First-principles data

Formula	Space group	System	Functional	Result
SrCaPI	Pmm2	-	LDA	formation enthalpy -1.3 eV/atom
ordered Cu3Sn0.5Si0.25Ge0.25	Fmm2	-3% biaxial strain in the (010) plane, other dimensions held	PW91	theoretical band gap 0.0 eV
Cs2AgCrCl6	P-3m1	+2% uniaxial strain along [11-20], other dimensions held	PBE	largest local magnetic moment (spin contribution) 2.867 Bohr magnetons; elastic strain energy 0.482 meV per atom; uniaxial normal stress (compression negative) 0.353 GPa
ZrSSe	-	two-dimensional structure	LDA	theoretical band gap 0.6 eV